First-principles data

According to GGA-PBE, PbZn4S5 (space group I-4m2) has a calculated E_gap of 1.29 eV.
At the PET-OMAD-S (machine-learned potential) level, ordered Cd0.5Zn0.5Te (space group P3m1) (remark: without LO-TO splitting) shows a highest-frequency Γ mode without LO–TO splitting of 176 cm⁻¹.
At the GGA-PBE level, PdPtZn2 (space group P4/mmm) (on the lattice of PdNiZn2) shows a mean NN distance of 2.582 Å and a Pt-site bond length averaged over the 8 nearest neighbours of 2.595 Å.
According to LDA, Li3PSeS3 (space group Aem2) (remark: doubtful: it includes the strain energy of another functional's geometry) has a relative energy E_rel (reference: Cm ordering) of 0.770 meV atom⁻¹.